Computed values

1. triclinic C6H2B2Cl2O4 (space group P-1, No. 2): HSE06+BSE electron–hole binding energy of the lowest direct excitonic state 1.620 eV, optical gap (lowest bright exciton) 3.062 eV, refractive index n at 589 nm with electron-hole interaction 1.875
2. rhombohedral AlMn2S8Ti3 (space group R-3m, No. 166): r2SCAN meta-GGA mean atomic volume 19.1 Å^3/atom
3. rhombohedral CdSeSnTe (space group R3m, No. 160): r2SCAN meta-GGA DOS within ~0.2 eV of EF 0.087 states/eV per atom
4. monoclinic SeSn3Te2 (space group C2/c, No. 15), -1.6% equibiaxial strain in (001): PET-OMAD-S (machine-learned potential) mean atomic volume 29.1 Å^3/atom